Within PBEsol, Pca2₁ ZrO2 with 6.25% Ba on cation sites, compensated by vacancies on 3.12% of O sites (coherently strained (111) film, -2% biaxial, disorder represented by one Zr30Ba2O62 quasirandom cell, single ferroelectric domain, 1-axis long, 3-axis parallel to the fluorite-referenced polarization) (remark: not checked against measurements) is found to have an elastic constant C44 of 75 GPa, an elastic constant C55 of 68 GPa and an elastic constant C66 of 86 GPa.

A C atom (in C3H7O; bonded to 3 H and C; C-C 1.52 Å) of reacted iPrOH (split into C3H7O (on Al) and H (on N)) on clean AlN(10-10) (coverage = 1.08/nm2) was studied in PBEsol ΔSCF on r²SCAN+rVV10 geometries (remark: its lab check passed, but had no case like this; other products may be lower), where its core-level C 1s binding energy (from the vacuum level of the adsorbate-free surface, calibrated to one measured line) equals 289.52 eV.

Within B3LYP-D4/C-PCM, the third transition state in the aqueous cleavage of the Ge-O bond of Ge(OH)3-OSiH3 (a cluster model of SiGe's oxide) by acid hydrolysis with H3O⁺ (3 further explicit waters, etchant at 1 mol/L, associative path; at this point: Ge-O breaks and H transfer) is found to have a Ge-O distance (bond to the leaving group) of 2.524 Å and a magnitude of the imaginary frequency of 454 cm-1.

the gas-phase dissociative ionization e⁻ + GeH(vinyl) → Ge(vinyl)⁺ + H + 2 e⁻ was studied in CCSD(T)//ωB97X-D3(BJ) (remark: not checked against measurements), where its thermochemical threshold energy at 0 K equals 9.82 eV.

Within ωB97X-D3(BJ), the transition state of the gas-phase ligand exchange Mo(CH2CHCH2)Cp(CO)2 + Zn(C2H5)2 → Mo(C2H5)Cp(CO)2 + Zn(CH2CHCH2)(C2H5) (step 1 of 2 on the singlet surface) is found to have a Zn-C distance (bond that the reaction forms) of 2.69 Å and a Zn-C Mayer bond order (bond that the reaction forms) of 0.25.

A F(i) center in Ta (tantalum metal) [No. 229] was studied in LAK + defect scattering theory, where its residual resistivity in the dilute limit equals 6.12 μΩ cm per at.%.

the surface reaction between Al(CH3)2* and MoO2Br2* giving Al(CH3)2Br* and MoO2Br* on molybdenum (111) was studied in r²SCAN+rVV10//rev-vdW-DF2 (remark: the same calculation in rev-vdW-DF2 missed its lab check; the barrier may be too low, as DFT didn't follow the whole path), where its activation barrier from the separately adsorbed reactants equals 0.67 eV.

the gas-phase reaction La(hmds)3 → La(hmds)2 + hmds (hmds: bis(trimethylsilyl)amido) was studied in PBE0-D3(BJ) (remark: not checked against measurements), where its bond dissociation enthalpy at 298 K equals 482.6 kJ/mol and its reaction entropy at 298 K and 1 bar equals 245 J/(mol K).

The reaction BuPO3H2 → O2P(OH)Bu* + H* (by O-H scission; BuPO3H2 = butylphosphonic acid) on non-crystalline HfO2 with 6.7 surface OH groups per square nanometer (1.19 nm² supercell) was studied in r²SCAN+rVV10 (remark: one patch of a glass that a learned potential made), where its length of the new H-O bond in the product equals 1.02 Å and its length of the new O-Hf bond in the product equals 2.14 Å.

Within transition-state theory on optB88-vdW//r²SCAN+rVV10, the reaction [C2H5O]* + Hf(NMe2)4 → NMe2* + [C2H5O]Hf(NMe2)3 (Hf(NMe2)4 = tetrakis(dimethylamido)hafnium) at a full inhibitor layer of ethanol (bound by EtOH + OH* → C2H5O* + H2O; 3.4 per nm²), less one molecule per cell, on amorphous MoO3 with an OH density of 4.1 nm⁻², as a model of native Mo oxide (cell footprint 1.46 nm², gas pressure set to 10 Pa) (remark: not checked against measurements; a higher saddle may lie on the way; a structure isn't fully relaxed; from a constrained structure, not a true saddle; one patch of a glass that a learned potential made; with estimated vibrations) is found to have a log10 of the rate constant of the reaction from the adsorbed state in s⁻¹ (250 °C) of 8.6.

polar orthorhombic ZrO2 containing Ge on 6.25% of cation sites and uncompensated V_O on 3.12% of O sites (fully relaxed (zero stress), one Zr30Ge2O62 SQS realization, single ferroelectric domain, Voigt axes 1 ∥ long lattice vector and 3 ∥ P counted from fluorite) was studied in PBEsol (remark: not checked against measurements), where its piezoelectric constant d31 equals -4.1 pm/V, its piezoelectric constant d32 equals -4.8 pm/V, its piezoelectric constant d15 equals -9.0 pm/V and its piezoelectric constant d24 equals 9.2 pm/V.

amorphous In-Ga-Zn oxide (In:Ga:Zn = 2:3:1) (defect-free, quenched sample 1) was studied in r²SCAN ΔSCF (remark: such values missed their lab check; a learned potential made the glass), where its change in the mean binding-energy difference O 1s less In 3d (relative to crystalline In2O3) equals 0.29 eV, its change in the mean binding-energy difference O 1s less Ga 2p (relative to crystalline β-Ga2O3) equals -0.36 eV and its change in the mean binding-energy difference O 1s less Zn 2p (relative to crystalline ZnO) equals -0.10 eV.

Within optB88-vdW//rev-vdW-DF2, the reaction TiBr* → Ti* + Br* on Si-terminated TiSi(210) (axes b < c < a) (remark: this method puts whole depositions too far uphill) is found to have a reaction energy (each species adsorbed separately) of 1.02 eV.

SiMeCl3 adsorbed on Si(100)-(2×1), with one OH and one H on each dimer, and every OH on the same side of the row (molecular adsorbate, areal density 0.85 nm⁻²) was studied in RPBE-D3//r²SCAN+rVV10 (remark: not checked against measurements; the clean slab may have lower forms), where its adsorption energy (negative if bound) equals -0.43 eV.

AlH3(N(CH3)3) adsorbed at the Al/Ni-terminated (110) face of NiAl was studied in RPBE//rev-vdW-DF2 (remark: the same calculation in rev-vdW-DF2 missed its lab check), where its adsorption energy (negative if bound) equals -1.05 eV and its formation energy (against Al(s), CH4(g), NH3(g) and H2(g)) equals 2.32 eV.

A surface O atom (bonded to Si, and to Ga of the adsorbate; 0.3 Å below the adsorbate-free surface's top heavy atom) beside the adsorbed product of the step O-GaEt2* + H2O → O-GaEt(OH)* + C2H6 (earlier: GaEt3 binds at O-H and loses Et as C2H6) on α-cristobalite SiO2(101) surface with 4.9 single silanol groups per nm² (coverage = 0.61/nm2) was studied in r²SCAN+rVV10 (remark: the product may have lower forms), where its bond length O-Si equals 1.59 Å and its bond length O-Ga (to the adsorbate) equals 1.81 Å.

MoO2Cl2 adsorbed on a full inhibitor layer of aniline (bound by aniline → C6H6N* + ½ H2; 1.9 per nm²) on bare (0001) face of ruthenium (1.57 nm² supercell) was studied in r²SCAN+rVV10 (remark: not checked against measurements), where its molecular adsorption energy (negative if bound) equals -3.25 eV.

Within HSE06 on r²SCAN+rVV10 geometries, an anatase TiO2 supercell of 16 formula units with 2 Ti replaced by Al and 1 O vacancy (most stable configuration found, fully relaxed cell) (remark: the same calculation in r2SCAN+rVV10 missed its lab check; these methods wrongly put other TiO2 phases below rutile) is found to have an energy relative to the rutile phase of -64.5 meV per formula unit.

Within r²SCAN, an In atom (with a share of the trapped electrons; neighbours O at 2.17, 2.20, 2.38 and 2.52 Å; nearest metal Zn at 2.80 Å; 1.74 Å from the defect) at an O vacancy (charge 0; the missing O was bonded to 1 In, 1 Ga and 2 Zn; nearest metals Zn at 1.7 Å, In at 1.7 Å, Ga at 2.0 Å, Zn at 2.4 Å and Zn at 3.5 Å) in a-InGaZnO (In:Ga:Zn = 2:1:3) (remark: a learned potential made the glass; it may ionize in a larger cell; includes a lasting rearrangement of the glass) is found to have a gain of s electrons in the atom's sphere (relative to the same atom without the defect) of 0.23.

the Mo monovacancy in 4% biaxially tensile-strained freestanding single-layer 2H-MoS2 was studied in HSE06 (remark: such values missed their lab check), where its transition level above valence band (0/-1) equals 0.84 eV, its transition level below conduction band (0/-1) equals 0.44 eV, its transition level relative to the vacuum level (0/-1) equals -5.31 eV, its transition level above valence band (-1/-2) equals 1.83 eV, its transition level below conduction band (-1/-2) equals -0.55 eV and its transition level relative to the vacuum level (-1/-2) equals -4.32 eV.

Within r²SCAN-D4/SMD//B3LYP-D4 with no outer waters, the aqueous conversion of [W(OH)2(H2O)4]²⁺ (octahedral, triplet) to [WO(H2O)5]²⁺ (octahedral, singlet) (any H2O consumed or released counted as liquid water) (remark: not checked against measurements) is found to have a standard Gibbs energy change at 25 °C of 18.7 kJ/mol.

Within HSE06 on r²SCAN geometries, an O atom (bonded to 2 In and 2 Zn; 3.12 Å from the defect) at interstitial H (charge +1; as a hydroxyl; nearest metals Ga at 2.3 Å, Zn at 2.4 Å, Zn at 2.6 Å, In at 2.8 Å and In at 2.8 Å) in amorphous InGaZnO4 (a-InGaZnO4) (remark: such values missed their lab check; a learned potential made the glass; includes a lasting rearrangement of the glass; the sign means little, as η is near 1) is found to have a quadrupole coupling C_Q of ¹⁷O of 3.39 MHz.

Within HSE06, the V(Ge)-V(Si) associate in zinc-blende SiGe [No. 216] (an ordered alloy, charge -2, spin 1, about Cs symmetry, nucleus: Si with 4 Ge at 2.40 to 2.42 Å, 2.42 Å from the atom with the most spin, mean of 2 alike) is found to have a net spin on the atom (in its Voronoi cell) of 0.050 electrons, a net s spin on the atom (in its PAW sphere) of 0.003 electrons, a net p spin on the atom (in its PAW sphere) of 0.014 electrons and a net d spin on the atom (in its PAW sphere) of 0.003 electrons.

The reaction Al(HCOO)3* → Al(HCOO)3(g) at the added Al atom (originally bonded to 5 F) on α-AlF3(01-12) carrying one AlF3 adspecies (1.92 nm² surface cell) was studied in rev-vdW-DF2//r²SCAN+rVV10 (remark: not checked against measurements; a state may be metastable), where its desorption energy of the etch product equals 3.48 eV.

the gas-phase ion-pair formation e⁻ + SnMe2(CF3) → SnMe(CF3)⁻ + CH3⁺ + e⁻ was studied in r²SCAN-D4//ωB97X-D3(BJ) (remark: not checked against measurements), where its thermochemical threshold energy at 0 K equals 10.12 eV.

an adsorbed CH3O layer on Mo–N-terminated β-phase Mo2N(001) (surface cell area 1.08 nm²) was studied in optB88-vdW//rev-vdW-DF2 (remark: not checked against measurements), where its mean formation energy per adsorbate (0.9 per nm², against CH4(g), H2O(g) and H2(g)) equals -0.16 eV, its mean formation energy per adsorbate (2.8 per nm², against CH4(g), H2O(g) and H2(g)) equals -0.15 eV, its mean formation energy per adsorbate (4.6 per nm², against CH4(g), H2O(g) and H2(g)) equals -0.17 eV, its mean formation energy per adsorbate (5.6 per nm², against CH4(g), H2O(g) and H2(g)) equals -0.18 eV, its mean formation energy per adsorbate (7.4 per nm², against CH4(g), H2O(g) and H2(g)) equals -0.18 eV and its mean formation energy per adsorbate (8.3 per nm², against CH4(g), H2O(g) and H2(g)) equals -0.14 eV.

Within HSE06, the Si(N)-V(N) associate in β-silicon nitride (charge -1, spin 1/2, on the N site with 3 Si at a mean 1.74 Å and the N site with 3 Si at a mean 1.74 Å, about C1 symmetry, nucleus: Si with 3 Si at 2.17 to 2.21 Å, part of the defect, 2.54 Å from the atom with the most spin) (remark: this charge is never the stable one; the isotropic part lacks core polarization) is found to have an isotropic ²⁹Si hyperfine coupling a of -157 MHz and an axial ²⁹Si hyperfine coupling b (A∥ = a + 2b) of 6.01 MHz.

Within ωB97M-V//ωB97X-D3(BJ), formation of the CF2⁻ fragment ion from gas-phase CHF2CF2⁻ by neutral loss of CHF2 (parent molecule: 1,1,2,2-tetrafluoroethyl radical) (remark: not checked against measurements) is found to have a dissociation energy at 0 K of 3.77 eV.

Within LAK on r²SCAN geometries, an O atom (bonded to 2 In and 1 Zn at 1.89 to 2.12 Å) in amorphous In-Ga-Zn oxide (In:Ga:Zn = 2:1:2) (defect-free, quenched sample 1) (remark: such values missed their lab check; a learned potential made the glass) is found to have a quadrupole coupling C_Q of ¹⁷O of 5.22 MHz.

A surface Ti atom (bonded to 3 O and 3 N; 1.1 Å below the surface's top heavy atom; one of 12 alike) of TiN(111) with a mixed O/OH termination (O:OH = 2:1) filling all sites of the next N layer was studied in RPBE ΔSCF on r²SCAN+rVV10 geometries (remark: its lab check passed, but had no case like this; an idealized termination; its calibration, in a metal, may not carry over), where its core-level Ti 2p3/2 binding energy (from the Fermi level, calibrated to one measured line) equals 455.03 eV.

Within PBE0-D3(BJ)//ωB97X-D3(BJ), the gas-phase dissociative ionization e⁻ + Al(OMe)3 → Al(OMe)2 + OCH3⁺ (rearranged) + 2 e⁻ (remark: not checked against measurements) is found to have a thermochemical threshold energy at 0 K of 11.95 eV.

A Zn atom (neighbours O at 1.90, 1.96, 1.98 and 2.05 Å; nearest metal Zn at 2.84 Å; 4.66 Å from the defect) at interstitial H (charge 0; as H on metal; nearest metals Zn at 1.6 Å, In at 2.2 Å, Ga at 2.5 Å, Ga at 3.1 Å and Ga at 3.2 Å) in a-InGaZnO (In:Ga:Zn = 1:3:2) was studied in HSE06 on r²SCAN geometries (remark: a learned potential made the glass; the structure isn't a minimum in HSE06; this form is never the stable one in HSE06), where its net s spin on the atom (in its PAW sphere) equals -0.004 electrons, its net p spin on the atom (in its PAW sphere) equals -0.003 electrons and its net d spin on the atom (in its PAW sphere) equals 0.021 electrons.